1. GeScGaSe4 in I-4m2: PET-OMat-S (machine-learned potential) (remark: without LO-TO splitting) top zone-centre optical mode 244 1/cm
2. IrO$_2$ in P4$_2$/mnm, -2.25% biaxial strain in the (001) plane, other dimensions held: PBE average DOS within approximately ±0.2 eV of the Fermi level 0.445 states/eV per atom
3. fluorite-type CrH$_2$: PBEsol (remark: not the ground state) average DOS within approximately ±0.2 eV of the Fermi level 0.653 states/eV per atom, mean Fermi velocity ⟨v$_F$⟩ 3.300 10⁵ m/s, largest local spin magnetic moment μ$_{spin}$ 0.001 μB
4. Ca$_2$MgPbGe$_2$ in P-4m2, -1.2% biaxial strain in the (110) plane: PBE a-axis lattice constant 5.034 Å, c lattice constant 6.734 Å, ρ$_{calc}$ 4.448 g/cm³, ⟨d$_{NN}$⟩ 3.018 Å, shortest Ca–X distance (X in the first shell) 3.060 Å, longest Ca bond length in the first coordination shell 3.592 Å